Calculated properties

PET-OMat-S (machine-learned potential) gives Ag incorporated on the Mg sublattice (10-fold site) in Mg4AlSb (R-3m, #166) (sublattice concentration 1/16) a substitution energy E_sub of -0.1 eV. LDA predicts that a sheet of TiBr3 (P-1) (1 layer) has a vacuum work function of 5.3 eV. PBEsol gives the (001) facet of baddeleyite (ZrO2) (10.6 Å thick) (remark: doubtful: it includes the strain energy of another functional's geometry) an E_surf of 1.5 J m-2. When ZrO2 (monoclinic, P21/c) is measured, the mean surface energy is 3.4 J/m² (surface enthalpy, anhydrous surface, averaged over facets, calorimetry on nanoparticles). r2SCAN gives CrTaO4 (I41md) an a of 6.581 Å, a c-axis lattice parameter of 6.020 Å, a mass per unit volume of 7.564 g/cm^3, an average nearest-neighbor distance of 1.950 Å and a closest atom–atom distance of 1.922 Å. r2SCAN+D3(BJ) gives a free-standing 2D crystal of AlSe (C2/m, #12) (1 ML) a calculated electronic band gap of 1.9 eV. PBE gives HfZr2Ti3H6 (Pm, #6) an atomic volume of 12 Å^3/atom. r2SCAN gives Al2Se3 (Cc, #9) a calculated electronic band gap of 2.5 eV. In experiments on it, the band gap is 3.1 eV (α, monoclinic). PBE gives H incorporated on the O sublattice (next to 2 Ca and 2 Hf) in CaHf2O5 (Cmcm, #63) (sublattice concentration 1/20) a total spin magnetic moment of the cell of 1 μB and a maximum atom-resolved spin moment of 0.251 μB. PBEsol predicts that AlBN2(010) surface (Cm, #8) (4.1 Å thick) has an ionization energy of 4.9 eV. RPBE predicts that a neutral Ti vacancy in Mg2TiSiO6 (R3) (40-atom cell, from the pure elements) (remark: doubtful: it includes the strain energy of another functional's geometry) has a defect formation enthalpy ΔHf of 13.8 eV. r2SCAN+D3(BJ) predicts that a sheet of CaH2O2 (P-3m1) (2 layers) has a thickness d from the bottommost to the topmost atom of 9.001 Å and an average interlayer spacing of 4.780 Å. HSE06@PBE predicts that InGaAlAs3(11-20) surface (P3m1, #156) (8.1 Å thick) has an ionization energy of 5.5 eV.